{"compound": "CHCHCCH* dissociation to CHCCHC* + H* at the (10-11) surface of ruthenium", "method": "harmonic transition-state theory on RPBE//rev-vdW-DF2", "log10 of the forward rate constant in s⁻¹ (200 °C)": 8.7, "log10 of the forward rate constant in s⁻¹ (300 °C)": 9.5, "log10 of the forward rate constant in s⁻¹ (400 °C)": 10.0, "log10 of the backward rate constant in s⁻¹ (300 °C, per site at unit coverages)": 5.8}
{"compound": "the reaction NH* → H* + N* on Ni/Si-terminated NiSi(010) (axes b < a < c)", "method": "harmonic transition-state theory on r²SCAN+rVV10//rev-vdW-DF2", "remark": "the same calculation in rev-vdW-DF2 missed its lab check on barriers", "log10 of the forward rate constant in s⁻¹ (200 °C)": -1.1, "log10 of the forward rate constant in s⁻¹ (300 °C)": 1.4, "log10 of the forward rate constant in s⁻¹ (400 °C)": 3.2, "log10 of the backward rate constant in s⁻¹ (300 °C, per site at unit coverages)": 1.4}
{"compound": "reaction Al(CH3CH(CH2)CH3)(N(CH3)2)* → Al(N(CH3)2)* + CH3CH(CH2)CH3* on Al-terminated Al3Ta(110)", "method": "harmonic transition-state theory on optB88-vdW//rev-vdW-DF2", "remark": "the same calculation in rev-vdW-DF2 missed its lab check on barriers", "log10 of the forward rate constant in s⁻¹ (200 °C)": 1.3, "log10 of the forward rate constant in s⁻¹ (300 °C)": 3.2, "log10 of the forward rate constant in s⁻¹ (400 °C)": 4.5, "log10 of the backward rate constant in s⁻¹ (300 °C, per site at unit coverages)": 10.4}
{"compound": "Mo((CH₃)₃CN)Cl₂* → MoCl₂* + (CH₃)₃CN* on Mo(110)", "method": "harmonic transition-state theory on rev-vdW-DF2", "remark": "this method missed its lab check on barriers; a bond is so stretched that an adsorbate may be little more than its pieces", "log10 of the forward rate constant in s⁻¹ (200 °C)": 6.8, "log10 of the forward rate constant in s⁻¹ (300 °C)": 7.8, "log10 of the forward rate constant in s⁻¹ (400 °C)": 8.5}